First-principles data

Within r²SCAN, substitutional W on the Pd site in amorphous Pd78Cu6Si16 (average over sites) (remark: this method missed its lab check; a learned potential made the glass; some hops differ from the host atom's; sites were chosen for an easy hop of the host's atom) is found to have an activation energy of the vacancy hop relative to Pd's own (barrier difference less binding) of 0.28 eV.